First-principles data

With rSCAN, we obtain for zirconium(IV) sulfide (P2_1/c) (remark: doubtful: it includes the strain energy of another functional's geometry) an energy relative to the P42/nmc phase of -173.9 meV atom⁻¹.